1. a Si dangling bond (backed by three Si) near the interface of HfSiO4 on Si(001), 0.5 Å into the Si from interface 2, the lower (001) face of Si against HfSiO4, total charge 0, reaction: Si-Cl + H2O → Si-OH + HCl: RPBE (remark: one path at one site in one model; more than one step, with one saddle converged; not checked against measurements) energy of the transition state relative to the neutral passivated site alone and H2O in the gas 1.48 eV
2. threefold-coordinated Ge with two Si and one Ge neighbours and an unpaired dangling bond, near SiO₂ on relaxed Si₀.₅Ge₀.₅(001), 1.4 Å into the Si0.5Ge0.5 from interface 1, total charge 0, reaction: Ge-Cl + H2O → Ge-OH + HCl: RPBE (remark: one path at one site in one model; an end point may not be fully relaxed; more than one step, with one saddle converged; not checked against measurements) energy of the transition state relative to the neutral passivated site alone and H2O in the gas 1.68 eV